Computed values

gaseous SeF5⁻, singlet, anion of: selenium pentafluoride | ωB97X-D3(BJ) | minimum Se–F distance between central atom and ligand 1.725 angstrom | longest center-to-ligand Se–F distance 1.841 angstrom | F-Se-F bond angle (min.) 84 deg | largest angle subtended at Se by two F atoms 168 deg